Simulation summary

- amorphous Se0.55Ge0.25Sb0.14Ga0.06: r2SCAN+rVV10 (remark: a learned potential made the glass) density 4.869 g/cm³, Young's modulus E 24.4 GPa, mean coordination number ⟨r⟩ 2.87, mean bond distance 2.519 Å, ΔE_form -0.216 eV/atom
- amorphous Ge0.39Te0.22Se0.2Sb0.19: r2SCAN+rVV10 (remark: a learned potential made the glass) density 5.380 g/cm³, Young's modulus E 30.5 GPa, mean coordination number ⟨r⟩ 3.02, mean bond distance 2.635 Å, ΔE_form 0.00555 eV/atom
- amorphous Ge0.53La0.26Ti0.21O1.87: r2SCAN+rVV10 (remark: a learned potential made the glass) density 4.782 g/cm³, Young's modulus E 79.9 GPa, mean number of nearest neighbours around a cation 5.33, mean bond distance 2.085 Å, ΔE_form -2.59 eV/atom
- Co0.44B0.31Fe0.25 glass: r2SCAN meta-GGA (remark: a learned potential made the glass) density 7.685 g/cm³, mean coordination number ⟨r⟩ 11.9, mean bond distance 2.365 Å, ΔE_form -0.0252 eV/atom
- amorphous Se0.57Te0.38In0.05: r2SCAN+rVV10 (remark: a learned potential made the glass) density 5.068 g/cm³, Young's modulus E 17.5 GPa, mean coordination number ⟨r⟩ 2.32, mean bond distance 2.609 Å, ΔE_form 0.0222 eV/atom
- amorphous silicon yttrium oxynitride (Si0.78Y0.22O1.698N0.128): a learned potential density 2.924 g/cm³, atomic number density 70.68 atoms/nm³, mean cation co-ordination number 4.505
- amorphous Si0.62Al0.2B0.12P0.06O1.87: r2SCAN+rVV10 (remark: a learned potential made the glass) density 2.295 g/cm³, Young's modulus E 69.0 GPa, mean number of nearest neighbours around a cation 3.90, mean bond distance 1.618 Å, ΔE_form -2.90 eV/atom
- amorphous Sb33S36Te31: r2SCAN+rVV10 (remark: a learned potential made the glass) density 4.902 g/cm³, Young's modulus E 20.7 GPa, mean bond distance 2.652 Å, ΔE_form -0.0964 eV/atom